With HSE06 on r2SCAN geometries, we obtain for an O atom (neighbours Ga at 1.84 Å (which has 4 O), Zn at 1.97 Å (4 O), In at 2.08 Å (3 O); 2.93 Å from the defect) at an O vacancy holding one H (charge -1; as H on metal; the missing O was bonded to 1 In and 3 Zn; nearest metals In at 1.6 Å, In at 1.8 Å, Zn at 2.0 Å, Zn at 3.6 Å and In at 3.9 Å) in non-crystalline InGaZnO4 formed by cooling at 270 kelvin per picosecond (remark: such values missed their lab check; a learned potential made the glass; metals trap two of the electrons, and in HSE06 such forms are almost never as stable as charge +1; includes a lasting rearrangement of the glass) a ¹⁷O QCC (C_Q) of 5.24 MHz and an asymmetry η_Q of the quadrupole coupling tensor of 0.52.
With PBEsol + Boltzmann transport with a constant mean free path, we obtain for BaIn (Cmcm) (r2SCAN structure, axes c < a < b) (remark: not checked against measurements) a relative resistivity change in a transverse magnetic field (orbital effect, averaged over three axes, B times mean free path of 100 T nm) of 3.5 %, a relative resistivity change in a transverse magnetic field (orbital effect, averaged over three axes, B times mean free path of 1000 T nm) of 98 %, a longitudinal orbital magnetoresistance Δρ/ρ at Bℓ = 100 T nm, averaged over three axes of 1.4 % and a longitudinal orbital magnetoresistance Δρ/ρ at Bℓ = 1000 T nm, averaged over three axes of 19 %.
With transition-state theory on ωB97M-V//PBE0-D3(BJ), we obtain for the gas-phase reaction Ga(NEt2)3 + H2S → Ga(NEt2)2(SH) + HNEt2 (remark: not checked against measurements; the reactants first form a complex; the barrier from the reactants' complex may be much higher) a lg(k′/s⁻¹) at 200 °C and 100 Pa coreactant partial pressure, pseudo-first-order of 1.7, a lg(k′/s⁻¹) at 300 °C and 100 Pa coreactant partial pressure, pseudo-first-order of 1.7 and a lg(k′/s⁻¹) at 400 °C and 100 Pa coreactant partial pressure, pseudo-first-order of 1.7.
With RPBE//r2SCAN+rVV10, we obtain for the reaction Zr* + 4 F* + Hacac(g) → Zr vacancy + ZrF3(acac)(g) + HF(g) at a top Zr atom (originally bonded to 6 F) on amorphous ZrF4 model (1.39 nm² cell) (remark: r2SCAN+rVV10 missed its lab check on which materials etch; one site of one small amorphous model) an energy of the overall reaction per atom removed of 1.44 eV.
With transition-state theory with Eckart tunneling on ωB97M-V//ωB97X-D3(BJ), we obtain for the gas-phase reaction WF6 + SiH(OSiH3)3 → W(Si(OSiH3)3)F5 + HF (second reactant: a molecular model of a hydride; surface modeled: silica) (remark: not checked against measurements) a log10 of the fraction of collisions leading to reaction at 100 °C (high-pressure limit) of -34.7, a log10 of the fraction of collisions leading to reaction at 200 °C (high-pressure limit) of -28.6, a log10 of the fraction of collisions leading to reaction at 300 °C (high-pressure limit) of -24.5 and a log10 of the fraction of collisions leading to reaction at 400 °C (high-pressure limit) of -21.6.
Calculations on gaseous CF3CH2 (name: 2,2,2-trifluoroethyl radical) with CCSD(T)//ωB97X-D3(BJ) yield an adiabatic electron affinity (AEA) of 1.42 eV.
With a collision-limit estimate on ωB97M(2)//PBE0-D3(BJ), we obtain for the gas-phase reaction PCl2(OiPr) → PCl2 + OiPr (remark: not checked against measurements) a log10(k∞,max/s⁻¹) at 200 °C of -22.1, a log10(k∞,max/s⁻¹) at 300 °C of -14.8 and a log10(k∞,max/s⁻¹) at 400 °C of -9.6.
With HSE06 on r2SCAN+rVV10 geometries, we obtain for rutile TiO2 with 1 Ti replaced by Al and 1 by Ta in a supercell of 8 formula units (lowest arrangement found, (001) film at 0% biaxial strain, space group Cm) (remark: not checked against measurements) a calculated electronic band gap of 3.6 eV.
Calculations on thiophene adsorbed on Co(0001), with a full layer of H in fcc hollows (coverage 1.19 per nm², intact) with rev-vdW-DF2 (remark: not checked against measurements; at best metastable, as a reacted form is lower in r2SCAN+rVV10) yield an adsorption energy, negative when adsorption is favourable of -0.43 eV.
With DFT-HSE06, we obtain for Zr3Cu4Si4 (Immm) (r2SCAN structure, axes a < b < c) a Fermi velocity averaged over the Fermi surface of 5.33 ×10⁵ m/s.
With DFT-r2SCAN, we obtain for an O atom (bonded to 3 Ga; 3.25 Å from the defect) at interstitial H (charge +1; as a hydroxyl; nearest metals Ga at 2.4 Å, Ga at 2.6 Å, Ga at 2.6 Å, Ga at 2.8 Å and Ga at 3.4 Å) in amorphous Ga-Zn-O with Ga:Zn = 5:1 (remark: such values missed their lab check; a learned potential made the glass; includes a lasting rearrangement of the glass) a ¹⁷O QCC (C_Q) of 4.28 MHz and an asymmetry η_Q of the quadrupole coupling tensor of 0.87.
Calculations on an O self-interstitial in monoclinic hafnium dioxide (net spin 1 μB at charge +1 and 0 μB at charge 0) with r2SCAN + one-dimensional multiphonon theory with HSE06 coupling (remark: one vibration describes it poorly; the host also self-traps holes; from an extrapolated curve; near or past the s-wave limit, so it only shows fast capture; such values missed their lab check badly, and real capture can be far faster) yield a hole capture cross section by direct multiphonon emission at room temperature for the defect in charge state 0 of 1.6e-17 cm².
Calculations on the reaction Si-N + NH3 → Si-NH2 + H-N of one molecule with one Si-N bond in amorphous-phase Si4O5N2 (at one 1.81 Å bond picked for a low transition state, with the attacked Si bonded to 2 O and 2 N, and the leaving N to 3 Si at angles of 86° and 150° to the bond) with r2SCAN+rVV10 (remark: a learned potential made the glass) yield a ZPE correction to the TS energy (relative to the gas-phase molecule and the empty glass) of 0.10 eV and a ΔE_ZPE for the reaction (starting from the free gas and the empty glass) of 0.11 eV.
With BEEF-vdW on rescaled rev-vdW-DF2 geometries, we obtain for Br substituting for one Ni atom at a depth of 3.8 Å in Si-terminated NiSi2(111) (Br relaxes off the site) (remark: the same calculation in rev-vdW-DF2 missed its lab check on pure metals) a ΔE_sub for μ(Br) = E(HBr gas) − ½ E(H2 gas) and μ(Ni) = E(FM solid Ni) of 6.11 eV.
With DFT-r2SCAN, we obtain for wurtzite-structure AlN containing 25 at.% calcium and 12.5 at.% tantalum relative to total cations (stress-free, one quasi-random Al30Ca12Ta6N48 cell, uniform polarization reversal through the layered hexagonal structure) (remark: not checked against measurements) a barrier height for polarization switching of 175.1 meV per formula unit, an energy of the switched state relative to the initial state, with the dopant sites unchanged of 19.9 meV per formula unit and a spontaneous polarization P_s (half the switched charge along c) of 115.7 μC cm⁻².
With r2SCAN on HSE06 geometries, we obtain for F at the O position neighboring a Ga vacancy in β-gallia (C2/m) (charge 0, spin 1, on the Ga site with 4 O at a mean 1.84 Å and the O site with 3 Ga at a mean 1.91 Å, about C1 symmetry, nucleus: O with 3 Ga at 1.87 to 2.01 Å, 3.18 Å from the atom with the most spin) a spin density integrated over the atom's Voronoi cell of 0.481 electrons.
Calculations on interstitial Li in a-SiCN:H with 21 at.% H (mean over cells' lowest sites) with r2SCAN+rVV10 on r2SCAN geometries (remark: not checked against measurements; the glass is a bond-switching model; the guest binds to a flaw of the glass in some cells; charge or spin leaves the guest in some cells) yield a (+/0) thermodynamic transition level above the valence band edge of 1.54 eV.
With LC-ωPBE-D3(BJ)/SMD//B3LYP-D4, we obtain for the aqueous cleavage of the Si-N bond of Si(OH)3-NHSiF3 (a cluster model of silicon nitride) by HF with H3O⁺ (3 further explicit waters, etchant at 1 mol/L, its parts already together, associative path) (remark: this method missed its lab check; ωB97M-V's Si-N barriers are far below those from measured etch rates) a Gibbs energy of activation at 25 °C taken as the largest increase from the reactants or any preceding minimum of 57.6 kJ mol⁻¹ and a log10 of the Eyring rate constant per bond (s⁻¹) at 25 °C and 1 M preassociated etchant of 2.7.
Calculations on the product complex of the gas-phase ligand exchange NiCl2 + Al(CH3)3 → Ni(CH3)Cl + Al(CH3)2Cl (triplet) with ωB97M-V//ωB97X-D3(BJ) (remark: not checked against measurements) yield an enthalpy minus the summed enthalpies of the isolated reactants, all at 298 K of -161.2 kJ mol⁻¹.
Calculations on an O atom (bonded to 1 In, 1 Ga and 1 Zn; 1.59 Å from the defect) at interstitial H (charge +1; as a hydroxyl; nearest metals Zn at 2.5 Å, In at 2.6 Å, Ga at 2.7 Å, In at 2.8 Å and Zn at 2.9 Å) in amorphous phase of In-Ga-Zn-O with 1:1:4 cation stoichiometry with DFT-r2SCAN (remark: not checked against measurements; a learned potential made the glass; without the cell's charged background, about 0.2 eV higher per unit of positive charge; with the core hole its sign may differ) yield an initial-state O 1s core-level binding energy shift relative to the O average in the defect-free film of -0.34 eV and an initial-state O 1s core-level binding energy shift relative to the same atom in the defect-free structure of 0.10 eV.
With BEEF-vdW on rev-vdW-DF2 geometries, we obtain for an ordered monolayer of the carboxylic acid C3H6O2 (R-COOH → RCOO* + ½ H2, R = ethyl) on clean tungsten (110) surface (remark: not checked against measurements; a small difference, which magnifies errors) a grafting energy per additional molecule between grafting densities of 4.04 and 4.72 nm⁻² (negative = favourable) of -2.6 eV.
Calculations on an interstitial Tl impurity in hydrogenated silicon nitride dielectric (amorphous SiN:H, [H] = 20 at.%) (charge +2, Fermi level at mid-gap, mean over cells' lowest sites) with DD-PBE0 on r2SCAN geometries (remark: not checked against measurements; the glass is a bond-switching model; charge or spin leaves the guest in some cells; the guest binds to a flaw of the glass in some cells; this method may prefer other sites) yield an E_sol vs. isolated Tl atom of 1.33 eV.
Calculations on a shorted FeCAP made of (001)-oriented Pca21 Hf0.5Zr0.5O2 and W(110) electrodes (8 cation planes thick, ordered alloy, bcc W strained to fit the film, abrupt single-domain model, polarization counted from cubic fluorite, with Nb in place of all the outermost cations and 1/2 O added for each outermost cation at its top interface, polarized away from the top interface) with r2SCAN+rVV10 (remark: not checked against measurements) yield an out-of-plane polarization ratio P_mid-film/P_bulk of 106 %.
With ωB97M-V//r2SCAN+rVV10 with a CCSD(T) cluster correction, we obtain for the etch step (*Si)GeH2F → *SiH + GeHF(g) (GeHF leaving) on Si(111), with one H on each top Si atom (1.15 nm² cell) (remark: r2SCAN+rVV10 missed its lab check on desorption; other bonds change too) an overall reaction energy to the desorbed products of 1.50 eV.